First-principles data

When CdZn4Se5 [P3m1] is calculated with r2SCAN (remark: signs depend on the cell's orientation), the piezo coefficient d15 is -3.4 pC/N, the piezo coefficient d22 is 1.4 pC/N, the piezo coefficient d31 is -0.8 pC/N and the piezo coefficient d33 is 0.9 pC/N.